When KIrS2 (potassium iridium sulfide) [No. 164] is calculated with HISS, the Debye temperature ΘD from the average sound velocity is 337.9 K.
When CrIr3 intermetallic [No. 221] is calculated with BEEF-vdW, the Debye temperature ΘD from the average sound velocity is 455.8 K.
We ran optPBE-vdW on Au2Se (gold selenide) [No. 164] and found that its Debye temperature ΘD from the average sound velocity is 152.8 K.
When InCrGaF6 (indium chromium gallium fluoride) [No. 5] is calculated with HSE06, the Debye temperature ΘD from the average sound velocity is 224.6 K.
When NbRuMo4 intermetallic [No. 65] is calculated with HISS, the Debye temperature ΘD from the average sound velocity is 473.2 K.
When Pt3In [I4/mmm] is calculated with HSE06, the Debye temperature ΘD from the average sound velocity is 218.7 K. In the lab, Pt3In (Cu3Au type, Pm-3m) shows a Debye temperature of 272 K (calorimetric, extrapolated to 0 K).
When Ba5Bi2OTe [No. 123] is calculated with PBEsol, the Debye temperature ΘD from the average sound velocity is 174.8 K.
When Lu2C (lutetium carbide) [No. 166] is calculated with PBEsol, the Debye temperature ΘD from the average sound velocity is 241.1 K.
When GeHfO3 [No. 160] is calculated with r2SCAN, the Debye temperature ΘD from the average sound velocity is 375.1 K.
When MoGaO4 [Cmmm] is calculated with r2SCAN, the Debye temperature ΘD from the average sound velocity is 674.1 K.
When B2 neptunium monotelluride is calculated with PBEsol+D3(BJ), the Debye temperature ΘD from the average sound velocity is 236.3 K.
We ran PBEsol on Y3Li4Ge4 (yttrium lithium germanide) [No. 71] (on the lattice of Y3Cu4Ge4) and found that its Debye temperature ΘD from the average sound velocity is 442.2 K.
We ran PET-OMat-S (machine-learned potential) on AuPd4 intermetallic [No. 166] and found that its Debye temperature ΘD from the average sound velocity is 227.5 K.
We ran r2SCAN on Zr2O (zirconium oxide) [No. 164] and found that its Debye temperature ΘD from the average sound velocity is 492.5 K.
We ran PET-OMAD-S (machine-learned potential) on GaB3P2Sb2 [No. 38] and found that its Debye temperature ΘD from the average sound velocity is 443.9 K.
When MgTaCo2 intermetallic [No. 225] (on the lattice of MgTaRu2) is calculated with r2SCAN, the Debye temperature ΘD from the average sound velocity is 382.2 K.